Computed values

compound, symmetry, system, functional, remark, surface energy [J/m2]
Gd₄Ba₃O₉, R32, (011̄5) surface, r²SCAN, -, 0.95
ordered K₂Te₁.₅S₁.₅, P1, (0 1 1) surface, r2SCAN+rVV10, -, 0.32
ordered Cd₀.₅Zn₀.₅As₂, P2₁/c, (1 0 0) surface, r2SCAN+rVV10, -, 0.48
ZnCo₇B₄, Pmm2, (1 1 0) surface, r²SCAN, -, 2.08
Nb₄As₃Se, P6̄m2, (112̄0) surface, r²SCAN, -, 1.82
Mg2NiZnGe2, P-4m2, "(001) surface, no spin", PBEsol, -, 0.84
Pb₂Ag₃Si₃P₆, I4̄3m, (1 0 0) surface, r2SCAN+rVV10, may be polar, 1.03
TaMo, Cmmm, (001) surface, r²SCAN, -, 2.95
ordered ZnGeAs₀.₅P₁.₅, C2, (1 0 0) surface, r²SCAN, -, 0.91
As₂Se₂O₇, Imm2, (1 0 0) surface, r2SCAN+rVV10, -, 0.36
cubic MnSrO₃, -, (2 1 0) surface, r2SCAN+U, -, 1.50
CuBaKO₃, Pbca, (1 0 1) surface, r2SCAN+U, perhaps lowered by a distortion, 0.60
Li5AgSb2, P-4m2, (100) surface, r²SCAN, -, 0.56
TaLuP₂, P6₃/mmc, (101̄0) surface, r²SCAN, -, 1.40
PdRh₂NiY₄, R3̄m, "(112̄3) surface, no spin", PBEsol, -, 1.38
MgP₂, Pna2₁, (3 0 1) surface, r²SCAN, may be polar, 0.74